| compound | symmetry | case | theory | ΔE_sub [eV] |
|---|---|---|---|---|
| CaCo3Ga2 | P6/mmm | Sr substituting for Ca, 1 in 6 | GGA-PBEsol | 0.5 |
| ordered Sn0.25Ge0.75O2 | C2/m | vanadium substitutional on Ge (site 2 of 2), 1 in every 9 substituted | GGA-PBEsol | -1.9 |